- V5Mo4 (P-3m1, #164), at the lattice parameters of Nb5Mo4: r2SCAN electronic DOS in a window of about ±0.2 eV centered on the Fermi energy 1.201 states/eV per atom, elastic stiffness constant C11 121.7 GPa, elastic stiffness constant C12 91.01 GPa, elastic stiffness constant C13 93.88 GPa, elastic stiffness constant C33 132.3 GPa, elastic stiffness constant C44 39.98 GPa
- Ag2NiSn (P3m1): LAK electronic DOS in a window of about ±0.2 eV centered on the Fermi energy 0.337 states/eV per atom
- Zr3VIn2C2 (P3m1, #156): vdW-DF3-opt1 electronic DOS in a window of about ±0.2 eV centered on the Fermi energy 0.397 states/eV per atom
- CaTiS3 (Pm-3m, #221): WC electronic DOS in a window of about ±0.2 eV centered on the Fermi energy 0.302 states/eV per atom, polycrystalline shear modulus in the Voigt-Reuss-Hill approximation 30.22 GPa, polycrystalline Young's modulus (Hill) 80.86 GPa, elastic stiffness constant C11 137.9 GPa, elastic stiffness constant C12 55.59 GPa, elastic stiffness constant C44 24.53 GPa
- HfRh2P2 (P-3m1, #164): PBEsol electronic DOS in a window of about ±0.2 eV centered on the Fermi energy 0.475 states/eV per atom
- BaCa2Ga4 (Immm, #71): LDA electronic DOS in a window of about ±0.2 eV centered on the Fermi energy 0.793 states/eV per atom
- Au3Ni4In2 (C2/m, #12), (001)-plane biaxial strain: +1%: HSE06 electronic DOS in a window of about ±0.2 eV centered on the Fermi energy 0.296 states/eV per atom, energy relative to the unstrained structure 2.505 meV/atom, average in-plane stress (tensile positive) 2.607 GPa
- La2Co2Pb (R-3m), on the lattice of La2Co2Ge: PBEsol electronic DOS in a window of about ±0.2 eV centered on the Fermi energy 0.906 states/eV per atom
- NiPt6In (P4/mmm): WC electronic DOS in a window of about ±0.2 eV centered on the Fermi energy 1.294 states/eV per atom
- Nb5Se4 (I4/m, #87), +0.75% shear, axes [001] and [100]: rev-vdW-DF2 electronic DOS in a window of about ±0.2 eV centered on the Fermi energy 0.569 states/eV per atom
- Zr4N3 (C2/m, #12): HISS electronic DOS in a window of about ±0.2 eV centered on the Fermi energy 0.301 states/eV per atom
- Mn2GeAl (P4/mmm, #123): optB86b-vdW electronic DOS in a window of about ±0.2 eV centered on the Fermi energy 1.080 states/eV per atom, ⟨vF⟩ 2.337 10⁵ m/s, spin polarization near the Fermi level -80.29 %, maximum local spin moment 1.305 μB
- Ti2MnRh2CuGa2 (P-4m2, #115): HSE06 electronic DOS in a window of about ±0.2 eV centered on the Fermi energy 0.242 states/eV per atom, polycrystalline shear modulus in the Voigt-Reuss-Hill approximation 94.55 GPa, polycrystalline Young's modulus (Hill) 244.1 GPa, elastic stiffness constant C11 333.3 GPa, elastic stiffness constant C12 104.0 GPa, elastic stiffness constant C13 151.5 GPa
- TaGe (P63/mmc, #194): r2SCAN electronic DOS in a window of about ±0.2 eV centered on the Fermi energy 0.462 states/eV per atom, ⟨vF⟩ 6.032 10⁵ m/s, total energy with respect to the P213 structure 208.1 meV/atom
- PtCuF4 (Immm, #71): r2SCAN electronic DOS in a window of about ±0.2 eV centered on the Fermi energy 0.257 states/eV per atom, spin polarization near the Fermi level -81.72 %, maximum local spin moment 0.573 μB
- HfGaB4 (Immm, #71), at the lattice parameters of AlGaB4: r2SCAN electronic DOS in a window of about ±0.2 eV centered on the Fermi energy 0.172 states/eV per atom
- GaBiO (R-3m, #166): MVS electronic DOS in a window of about ±0.2 eV centered on the Fermi energy 0.290 states/eV per atom
- CsTcCl6 (R-3m, #166): TM electronic DOS in a window of about ±0.2 eV centered on the Fermi energy 1.292 states/eV per atom
- CrMoRu6 (P-6m2, #187): TM electronic DOS in a window of about ±0.2 eV centered on the Fermi energy 1.077 states/eV per atom
- HfPo (Fm-3m, #225): HSE06 electronic DOS in a window of about ±0.2 eV centered on the Fermi energy 0.900 states/eV per atom
- Hf2Rh2GaAl (P-6m2, #187), at the lattice parameters of Ti2Rh2GaAl: PBEsol electronic DOS in a window of about ±0.2 eV centered on the Fermi energy 0.466 states/eV per atom
- Nb4Ni3 (P6/mmm, #191): r2SCAN+rVV10 electronic DOS in a window of about ±0.2 eV centered on the Fermi energy 0.955 states/eV per atom
- Ge2Si2C (Imm2, #44), at p = 12 GPa: r2SCAN+rVV10 electronic DOS in a window of about ±0.2 eV centered on the Fermi energy 0.081 states/eV per atom
- Zr2Zn3Al3 (Pmmm, #47), (100)-plane biaxial strain: +1.5%: HSE06 electronic DOS in a window of about ±0.2 eV centered on the Fermi energy 0.236 states/eV per atom
- NbCr3Al2C2 (P3m1, #156): r2SCAN electronic DOS in a window of about ±0.2 eV centered on the Fermi energy 0.641 states/eV per atom, polycrystalline shear modulus in the Voigt-Reuss-Hill approximation 137.2 GPa, polycrystalline Young's modulus (Hill) 333.3 GPa, elastic stiffness constant C11 368.8 GPa, elastic stiffness constant C12 93.76 GPa, elastic stiffness constant C13 119.8 GPa
- ErHf2Ga4 (I4/mmm, #139): PBEsol (remark: doubtful) electronic DOS in a window of about ±0.2 eV centered on the Fermi energy 1.586 states/eV per atom, spin polarization near the Fermi level -52.88 %
- Zr2FeSi2 (C2/m, #12): HSE06 electronic DOS in a window of about ±0.2 eV centered on the Fermi energy 0.292 states/eV per atom, polycrystalline shear modulus in the Voigt-Reuss-Hill approximation 114.1 GPa, polycrystalline Young's modulus (Hill) 280.1 GPa, Poisson's ratio (Voigt–Reuss–Hill average) 0.228, polycrystalline P-wave velocity 7.232 km s⁻¹, aggregate shear-wave velocity VS 4.295 km s⁻¹
- Hf3AuN (Pm-3m, #221), (110)-plane biaxial strain: +1%: HSE06 electronic DOS in a window of about ±0.2 eV centered on the Fermi energy 0.359 states/eV per atom
- PdHBr6 (C2/m, #12): rev-vdW-DF2 electronic DOS in a window of about ±0.2 eV centered on the Fermi energy 0.858 states/eV per atom
- Hf2Ti2NbN5 (R-3m, #166): r2SCAN+SOC electronic DOS in a window of about ±0.2 eV centered on the Fermi energy 0.345 states/eV per atom
- SrMgZn2Ga2 (P-3m1, #164), at the lattice parameters of SrMgAg2Ga2: PBEsol electronic DOS in a window of about ±0.2 eV centered on the Fermi energy 0.419 states/eV per atom
- HfCuGeSi (P4/nmm): LDA electronic DOS in a window of about ±0.2 eV centered on the Fermi energy 0.395 states/eV per atom